DFT results

## Ge$_4$Se$_3$S (space group P$\bar{1}$, no. 2), N atom occupying a S lattice site, atomically ordered alloy
r²SCAN+rVV10 results
nitrogen Bader net charge at a total defect charge of -1: -1.55 e